Simulation summary

Within HSE06@PBE, cubic spinel Ge3N4 is found to have a calculated energy gap of 3.42 eV.